Calculated properties

[DD-RSH-CAM+SOC] trigonal S10Sn3Ti2 [P-3m1]: calculated width of the largest electronic gap close to E_F = 1.324 eV, calculated E_LUMO − E_HOMO = 1.324 eV
[rVV10] rhombohedral Bi2GeSe4 [R-3m], nanosheet, 2 layers: cleavage energy = 0.41 J m⁻²
[HSE] monoclinic AlKS2 [C2]: calculated width of the largest electronic gap close to E_F = 4.382 eV, calculated E_LUMO − E_HOMO = 4.382 eV
[GGA-PBEsol] MoPt3 [Pmmm], (110) surface, 9.0 Å film: work function = 5.41 eV
[GGA-PBEsol] tetragonal AsO8VY2 [I-4m2], (100) facet, 7.1 Å film: electron affinity χ = 3.95 eV
[BEEF-vdW] triclinic F2MgMn2O8P2 [P1], neutral manganese vacancy defect (site 2 of 2), 30-atom cell: net spin magnetization integrated over the cell = 9 Bohr magnetons, maximum local spin moment = 2.805 Bohr magnetons
[GGA-PBEsol] monoclinic Al3As7Ga4 [C2], neutral aluminum vacancy defect (site 1 of 2), 28-atom cell (remark: doubtful: the moment doesn't fit the electron count, so bands are partly filled on this k-mesh): net spin magnetization integrated over the cell = 0.510 Bohr magnetons, maximum local spin moment = 0.058 Bohr magnetons
[WC] BaNi3P2 [C2/m], (100) surface, 19.8 Å film: electronic DOS in a window of about ±0.2 eV centered on the Fermi energy = 0.731 states/eV per atom
[GGA-PBEsol] monoclinic BiO6Pb2Ru [P2_1/c] (remark: not the ground state): net magnetization = 0.27 μB/atom
[SevenNet-0 (machine-learned potential)] rhombohedral Cr7Mo6 [R-3m]: lowest q = 0 optical phonon frequency ν_opt (minus sign if imaginary) = 81.03 cm-1
[LDA] monoclinic GeLaNNi2 [C2/c], neutral nitrogen vacancy defect, 30-atom cell: electronic DOS in a window of about ±0.4 eV centered on the Fermi energy = 0.608 states/eV per atom
[r²SCAN] trigonal ordered Mg0.5Cd0.25Hg0.25Te [P3m1], (11-20) facet, 11.4 Å film: calculated minimum direct energy gap = 1.760 eV
[r2SCAN+D3(BJ)] monoclinic HfPt2S8Sn [Cm], aluminum dopant on a tin site, 1 in 4: a = 23.03 angstrom, unit-cell edge length b = 3.580 angstrom, c lattice constant = 6.077 angstrom, doped-site bond distance d_avg, averaged over the 6 nearest neighbours = 2.414 angstrom, per-atom volume change ΔV/V_0 = -2.320 %
[GGA-PBEsol] W2Mo3S2Se8, Bi substituting for Mo (site 3 of 3) in a sheet, 1 in 6: calculated width of the largest electronic gap close to E_F = 0.407 eV, calculated E_LUMO − E_HOMO = 0.000 eV
[GGA-PBEsol] tetragonal Al6SrZn2 [P4/mmm], barium dopant on a strontium site, 1 in 4 (remark: doubtful): electronic DOS in a window of about ±0.4 eV centered on the Fermi energy = 0.427 states/eV per atom
[LDA] Ta4MoCr [P4/mmm], neutral Ta-on-Mo antisite, 24-atom cell, from the pure elements (remark: doubtful: it includes the strain energy of another functional's geometry): defect formation enthalpy ΔH_f = 0.55 eV